DFT results

FeRuAl2 (P4/mmm) by GGA-PBEsol => magnetization M 0.33 μB/atom
Sc4CoZnGa2 (R-3m) by BEEF-vdW => magnetization M 0.07 μB/atom
Co2PtNi3 (Amm2) by TM => magnetization M 1.00 μB/atom
TaFe2Pt (P4/mmm) by WC => magnetization M 0.66 μB/atom
FeCoPt6 (R-3m), 2/2 SL by r²SCAN => magnetization M 0.96 μB/atom
MnS2 (P-3m1) by HSE => magnetization M 1.00 μB/atom
Ir3PtCo2 (P3m1) by r²SCAN => magnetization M 0.71 μB/atom
NpAl2 (P6/mmm) by GGA-PBEsol => magnetization M 1.19 μB/atom [experiment: NpAl2 (Fd-3m): saturation moment per atom 0.533 μB (0 K)]
Ni6MnBi (R-3m), 2/2 SL by optPBE-vdW => magnetization M 0.61 μB/atom
MnCoPt2 (P4/mmm) by r²SCAN (remark: not the ground state) => magnetization M 1.69 μB/atom
FeNiZn4CdAg (Pmmm), 1/1 SL by GGA-PBEsol (remark: doubtful) => magnetization M 0.30 μB/atom
FeCo2Ga (Fm-3m) by TASK => magnetization M 1.40 μB/atom [experiment: saturation moment per atom 1.3 μB (low temperature compared to Tc, SQUID magnetometry)]
HfTiCu3 (P21/m), 2 + 2 superlattice by vdW-DF2 => magnetization M 0.05 μB/atom
Sc4Mn2Fe2Si3Ge (Pm), 2/2 SL by r2SCAN+rVV10 => magnetization M 0.97 μB/atom
MgMnW2O8 (P2), 1/1 SL by HSE (remark: not the ground state) => magnetization M 0.42 μB/atom
Mn2Fe4SiGe (P4/mmm), 1/1 SL by TM => magnetization M 1.45 μB/atom